1. amorphous In-Ga-Zn oxide (In:Ga:Zn = 3:1:2), O atom (bonded to 1 In, 1 Ga and 1 Zn; 3.35 Å from the defect) at interstitial H (charge +1; as a hydroxyl; nearest metals In at 2.5 Å, Ga at 2.5 Å, In at 2.6 Å, In at 2.7 Å and Zn at 2.8 Å): HSE06 on r²SCAN geometries (remark: such values missed their lab check; a learned potential made the glass) ¹⁷O quadrupole coupling constant (C_Q) 4.86 MHz
2. clean Al(111), ordered monolayer of the carboxylic acid C7H5F9O2 (R-COOH → RCOO* + ½ H2, R = 1H,1H,2H,2H-perfluorohexyl), surface density 2.42 molecules per nm², 1 in each cell: rev-vdW-DF2 (remark: not checked against measurements; a thicker slab binds a little more weakly) reaction energy per molecule relative to the uncoated surface and gas-phase molecules (negative = favorable) -2.19 eV, grafting energy per unit area from the vapour onto the ungrafted surface (negative = favourable) -5.3 eV/nm²
3. Al2O3/Si(001), Al atom (bonded to 4 O at 1.69 to 1.82 Å; 3.3 Å from the defect's centre; 2.7 Å into the amorphous Al2O3 from the interface) at a Si dangling bond (backed by two Si and one O) with P in place of the Si (charge 0; 0.5 Å into the Si from the interface) in a stack: r²SCAN ΔSCF on HSE06 geometries (remark: atoms' shifts narrowly missed their lab check; one small model of the interface; the frozen core made Al's shifts 12% off in test molecules) ΔEB(Al 2p) referenced to the average line position inside the a-Al2O3 layer without the defect -0.98 eV
4. amorphous indium gallium zinc oxide with an atomic ratio of In:Ga:Zn = 1:4:1, 15 O atoms (those within 4 Å of the defect) at an O vacancy holding one H (charge -1; as H on metal; the missing O was bonded to 1 In, 2 Ga and 1 Zn; nearest metals Zn at 2.1 Å, In at 2.2 Å, Ga at 2.2 Å, Ga at 2.8 Å and Zn at 3.1 Å): r2SCAN (remark: not checked against measurements; a learned potential made the glass; it may ionize in a larger cell; metals trap two of the electrons, and in HSE06 such forms are almost never as stable as charge +1; without the cell's charged background, about 0.2 eV higher per unit of positive charge) average O 1s XPS binding-energy shift (initial-state approximation, referenced to the same atoms without the defect) -0.11 eV
5. amorphous-phase Nb2O5, one N2 molecule, at one cell's bottleneck, in a ring of 5 Nb and 5 O atoms, centred 1.98 Å from the nearest atom of the undisturbed glass, closest contact N to O 2.29 Å: rev-vdW-DF2 on r²SCAN+rVV10 geometries (remark: not checked against measurements; a learned potential made the glass; bonds of the glass change) permeation energy barrier ΔE_perm (top of the easiest pathway through the glass, with the free gas as zero) 2.63 eV, migration barrier from the lowest-energy site to the highest saddle point on the most favorable path through the glass 2.43 eV
6. pyridine adsorbed on a free monolayer of MoSe2, coverage 0.66 per nm², intact: rev-vdW-DF2//r²SCAN+rVV10 (remark: not checked against measurements) adsorbate binding energy Eb (more negative = stronger binding) -0.42 eV
7. polar orthorhombic (Pca21) HfO2 with Ce on 12.5% of the cation sites, biaxially strained (-2%) (111) film, single Hf28Ce4O64 SQS, coherent polarization reversal through the tetragonal structure: r²SCAN+rVV10 (remark: the tetragonal structure is distorted) average anion displacement during polarization switching, measured against the cations 0.564 Å, path-averaged dynamical charge of the anion -1.94 e
8. Pt2Al3 (P-3m1), self-supporting film (orientation (0001), thickness 0.52 nm), slab of 5 atomic planes cleaved to leave Al 0.97 Å above the underlying Pt plane on each face, conduction along [1-100] at 300 K: r2SCAN (remark: not checked against measurements) ballistic conductance normalised to width 4.26 G₀/nm, G_ballistic/A 0.637 ×10¹⁵ S/m², (G_bal/A)/(G_bal/A)_bulk 1.32, σ/σ_bulk in the constant relaxation time approximation with τ = τ_bulk 1.10
9. non-crystalline In-Ga oxide of metal composition In:Ga = 1:5, Ga atom (bonded to 4 O; to 5 O without the defect; 2.16 Å from the defect) at an O vacancy holding one H (charge +1; as H on metal; the missing O was bonded to 3 Ga; nearest metals Ga at 1.8 Å, Ga at 1.9 Å, Ga at 2.2 Å, Ga at 3.6 Å and Ga at 3.8 Å): HSE06 on r²SCAN geometries (remark: such values missed their lab check; a learned potential made the glass) ⁷¹Ga QCC (C_Q) 12.5 MHz
10. tetragonal (P42/nmc) HfO2:Gd with Gd at a cation-site fraction of 6.25% and compensating V_O at an O-site fraction of 1.56%, in-plane cell vectors of the polar phase's (001) plane scaled by +2% biaxial strain, own orientation of lowest energy, one special quasi-random Hf30Gd2O63 cell: LDA (remark: the same calculation in r2SCAN+rVV10 missed its lab check; the tetragonal cell is distorted, and is tetragonal only on average) energy relative to the polar orthorhombic Pca2_1 film 21.4 meV per formula unit
11. protonolysis reaction Ti(OH)2Br2(g) + H2O(g) → Ti(OH)3Br(g) + HBr(g): ωB97M-V//ωB97X-D3(BJ) (remark: this method missed its lab check on activation energies) activation enthalpy at 298 K relative to the separated reactants on the singlet surface 20.4 kJ/mol
12. amorphous In-Zn oxide (In:Zn = 1:2), O atom (bonded to 1 In and 3 Zn; 3.23 Å from the defect) at interstitial H (charge +1; as a hydroxyl; nearest metals Zn at 2.3 Å, Zn at 2.5 Å, In at 2.7 Å, In at 2.7 Å and In at 2.7 Å): r2SCAN (remark: such values missed their lab check; a learned potential made the glass) ¹⁷O quadrupole coupling constant (C_Q) 1.67 MHz, quadrupolar asymmetry parameter ηQ 0.66
13. Ru(0001), with a quarter layer of O in hcp hollows (2×2), band of the C-H stretch of CH3 bonded to N (mixed with the antisymmetric C-H stretch of CH3 bonded to N; the 2nd highest in wavenumber of 4 such; 2 modes per cell) at the reacting site after the step Hf(NMe2)4 → Hf(NMe2)3* + NMe2*, 1.0 nm² per periodic cell: r²SCAN+rVV10 (remark: the product may have lower forms) average length of the stretching bonds 1.101 Å, Cartesian interatomic force constant along the bond 27.5 eV/Å², contribution of the assigned motion to the band 66 %
14. HfSiO4 (I4_1/amd), Co_Hf center, N↑ − N↓ equivalent to 5 μB at q = 0 and 4 μB at q = -1: HSE06 + one-dimensional multiphonon theory (remark: near or past the s-wave limit, so it only shows fast capture; such values missed their lab check badly, and real capture can be far faster) direct multiphonon hole capture cross-section at 300 K, charge state -1 4.1e-14 cm², direct multiphonon hole capture cross-section at 150 K, charge state -1 8.5e-14 cm², direct multiphonon hole capture cross-section at 450 K, charge state -1 2.6e-14 cm², hole capture coefficient Cp at 300 K by direct multiphonon capture, initial charge state -1 2.5e-07 cm³/s, apparent activation energy Eσ for hole capture at charge -1, from the cross-section near 300 K -0.03 eV
15. M-phase (P21/c) Hf0.5Zr0.5O2 (011) film with 8 layers of metal ions and vacuum on both sides, Hf/Zr on alternate atomic planes, both surfaces substituted, each with 1 × (3 O → 2 N) per 38 Å² cell: r²SCAN+rVV10 (remark: not checked against measurements) d_7,8 (cation layers numbered from the higher-E_vac surface) 1.382 Å
16. gas-phase oxidative-addition pathway from CoCl2 + CH3OH to CoH(CH3O)Cl2: PBE0-D3(BJ) on a saddle from the learned potential OrbMol-v2 (remark: not checked against measurements; DFT didn't confirm this saddle) transition-state electronic energy relative to the separated reactants (quartet path) 209.9 kJ/mol
17. fluorosilicate glass (SiOF) with 7% F (modelled as Si36F8O68), reaction Si-F + H2S → Si-SH + HF of one molecule with one Si-F bond, at one 1.58 Å bond picked as typical, with the attacked Si bonded to F at 1.58, O at 1.60, O at 1.62 and O at 1.62 Å, and the leaving F to 1 Si, with the molecule beside it, before it reacts: r²SCAN+rVV10 (remark: the glass is a bond-switching model) distance of the departing fluorine atom from the attacked silicon atom 1.58 Å, Si(attacked)–S(molecule) distance 4.30 Å, distance between the S of the molecule and the transferred H 1.34 Å, d(F_leaving–H_transferred) 2.69 Å
18. amorphous In3GaZn2O8 capped with amorphous Al2O3, O atom (bonded to 3 Al at 1.76 to 1.90 Å; 3.4 Å from the defect's centre; 3.4 Å into the amorphous Al2O3 from the interface) at an O vacancy (charge 0; 2.1 Å into the amorphous Al2O3 from the interface) in a stack: PBEsol ΔSCF on HSE06 geometries (remark: atoms' shifts narrowly missed their lab check; one small model of the interface) ΔEB(O 1s) relative to the same atom in the defect-free system -0.02 eV, O 1s binding-energy shift excluding final-state screening, vs. the same atom with no defect 0.03 eV, core-hole screening contribution to the O 1s shift with respect to the same atom in the absence of the defect -0.05 eV
19. thermal ALD of Cu on Cu(111) from Cu(hfac)(cod), then O3, then H2, doses: 10 Pa for 2 s then 100 Pa for 10 s then 100 Pa for 10 s, with 5 s purges, cod: 1,5-cyclooctadiene, hfac: hexafluoroacetylacetonate: a mean-field microkinetic model on optB88-vdW//rev-vdW-DF2 (worse than guessing on published processes) (remark: this model missed its lab check; the precursor already loosens a ligand as it lands; the model has no sink for the precursor's carbon, so any that stays limits growth; saturation is unsure, as dense layers rebuild the surface; self-limited growth) net GPC (Cu, 200 °C) 0.87 atoms/nm², net GPC (Cu, 400 °C) 3.2 atoms/nm²
20. clean Ir(111), Si atom (in C8H20N2Si; bonded to 2 N, and to 2 Ir of the surface) of reacted SiH2(NHtBu)2 (split into C8H20N2Si (on Ir) and 2 × H (on Ir)), adsorbed at an areal density of 0.63/nm²: r²SCAN+rVV10 (remark: other products may be lower) minimum Si–N bond length 1.71 Å, largest bond length d(Si–N) 1.82 Å, length of the Si-Ir bond to the substrate 2.32 Å, z coordinate relative to the highest non-hydrogen atom of the slab without adsorbate 1.9 Å
21. beta-Ga2O3, Mg_Ga-Sn_Ga complex, charge state +1, total spin 1/2, Ga sites with CN = 6 (avg. Ga–O 2.00 Å) and CN = 6 (avg. 2.00 Å), point group ≈ C1: PBEsol on HSE06 geometries net spin magnetization summed over all Ga sites -0.01 electrons, net spin magnetization summed over all Mg sites 0.00 electrons, net spin magnetization summed over all O sites 1.02 electrons, net spin magnetization summed over all Sn sites 0.00 electrons
22. amorphous-phase Al3O3N, reaction Al-N + NH3 → Al-NH2 + H-N of one molecule with one Al-N bond, at one 1.88 Å bond picked for a low transition state and for a low product, with the attacked Al bonded to 4 O and 1 N, and the leaving N to 4 Al at angles of 89°, 109° and 110° to the bond: PBE0-D3(BJ) on r²SCAN+rVV10 geometries (remark: a learned potential made the glass; the attacked bond doesn't fully break) calculated band gap Eg at Γ for the transition structure 5.63 eV, calculated cell bandgap at the Γ point after the reaction 5.55 eV
23. aqueous-phase scission of the indium–oxygen bond in InF2(H2O)-OIn(OH)2(H2O) (a molecular model for In2O3) by the HF2⁻ ion, 3 extra explicit H2O, [etchant] = 1 M, incoming ligand coordinates to the metal first: ωB97M-V/SMD//B3LYP-D4 (remark: this method missed its lab check; the metal has fewer neighbors than in many solids, so may react far more easily than its film; the metal may hold too few waters; ωB97M-V's barriers on metals are below measured ones; forms with a further bridge, which can be much lower, were left out) gas-phase ΔEel part of the activation Gibbs energy at 25 °C 25.1 kJ/mol, continuum solvation contribution to the Gibbs energy of activation at 25 °C 31.3 kJ/mol, zero-point energy contribution to the Gibbs free energy of activation at 25 °C -8.5 kJ/mol, thermal enthalpy term in the activation free energy at 25 °C 1.7 kJ/mol, activation entropy term −TΔS‡ at 25 °C -4.6 kJ/mol
24. TiSi (Pnma), V_Si–P complex, P uptake from PH3 with H2 evolution, at a site bordered by 2 Si and 7 Ti, counting the cost of creating the vacancy by moving one Si to its elemental phase: RPBE on rescaled r²SCAN geometries (remark: not checked against measurements) E_sol (no ZPE) -0.22 eV, E_sol incl. r2SCAN ZPE -0.39 eV
25. Mn_Ti–V_O pair at a (100)-oriented 180° domain wall of tetragonal PbTiO3, in-plane a, b clamped to SrTiO3, q = 0, defect at fractional (0.5, 0.5, 0.5) and (0.5, 0.5, 0) of the paraelectric parent cell, one defect per 65 Å² of domain wall: r²SCAN+rVV10 (remark: not checked against measurements; the defect partly reverses its neighbours; the wall slides freely from some places) defect binding energy at the domain wall, where positive values favour binding 0.043 eV
26. decomposition of adsorbed Al(CH3)2Cl to adsorbed Al(CH3)Cl and adsorbed CH3 on the Rh(100) surface: harmonic transition-state theory on r²SCAN+rVV10//rev-vdW-DF2 (remark: the same calculation in rev-vdW-DF2 missed its lab check on barriers; it probably has a faster way to split; the saddle is mainly another motion than the bond's breaking) log10 k_fwd (s⁻¹) at 200 °C 12.2, log10 k_fwd (s⁻¹) at 300 °C 12.3, log10 k_fwd (s⁻¹) at 400 °C 12.3, log10 of the reverse rate constant in s⁻¹ at 300 °C, per site at unit coverages 8.8, reactive sticking coefficient at 300 °C (log10) 0.0
27. SiO2 (P3_121), mode I cleavage on (11-20), α-quartz, corrugated cleavage surfaces interlocking by 1.05 Å, both O-terminated: r2SCAN (remark: may depend on the slab's thickness) maximum local magnetic moment at large rigid separation 0.49 μB
28. aminated monoclinic HfO2(001), with 3.8 bridging NH2 and 3.8 bridging OH per nm², surface N atom (bonded to 2 H and Hf, and to O of the adsorbate; donating an H bond to O; 0.8 Å above the adsorbate-free surface's top heavy atom) beside intact adsorbed O3, coverage 0.95 per nm²: r²SCAN ΔSCF on r²SCAN+rVV10 geometries (remark: its lab check passed, but had no case like this; the surface is metastable, as it has a lower form; at best metastable, as a reacted form is lower; a bond of the surface opens) N 1s core ionization energy (relative to the vacuum level of the surface with no adsorbate, calibrated using one experimental peak) 405.40 eV
29. intermediate in the aqueous cleavage of the Si-O bond of Si(CH3)2-O in the ring Si(CH3)2O(SiH2O)3 (a cluster model of a low-k organosilicate) by OH⁻, 3 further explicit waters, etchant at 1 mol/L, associative path; at this point: adduct: B3LYP-D4/C-PCM r(Si–O_leaving) 1.936 Å
30. Mo(CO)6* splitting into Mo(CO)5* and CO* on the (112) facet of tetragonal MoSi2, Si-terminated, with 6.1 Cl per nm² preadsorbed, slab cell with a surface area of 1.65 nm²: harmonic transition-state theory on RPBE//rev-vdW-DF2 (remark: the surface itself rearranges; the search may have missed a lower arrangement of the layer; may include a further rebuilding of the surface; may be too fast, as any rise to the separated fragments isn't counted; the reactant is unbound in this method, so this means little) log10 k_fwd (s⁻¹) at 200 °C -4.2, log10 k_fwd (s⁻¹) at 300 °C -1.1, log10 k_fwd (s⁻¹) at 400 °C 1.0
31. SiHI2_ad on the NiSi(111) facet terminated by both Ni and Si and already bearing Cl adatoms at an areal density of 6.9 nm⁻², slab cell with a surface area of 1.16 nm²: RPBE//rev-vdW-DF2 (remark: the same calculation in rev-vdW-DF2 missed its lab check on clean surfaces; an adsorbed state may be short-lived) adsorption energy difference from the bare surface (positive if weaker) 1.78 eV
32. AlN (P6_3mc), Ni_Al at an (a+c)-type threading mixed dislocation, 1/3⟨11-23⟩(1-100) slip system, dislocation line along [0001], lowest-energy core configuration found, 1 defect per 10.0 Å of dislocation length: HSE06 on r²SCAN geometries (remark: not checked against measurements) most stable charge state at the dislocation core with the Fermi level at mid-gap -1 e, most stable charge state in the bulk with the Fermi level at mid-gap -1 e, (0/-1) transition level above the bulk valence band maximum for the defect at the dislocation core 2.29 eV, (-1/-2) transition level above the bulk valence band maximum for the defect at the dislocation core 3.53 eV, bulk defect level (+1/0) above Ev 0.16 eV, bulk defect level (0/-1) above Ev 2.21 eV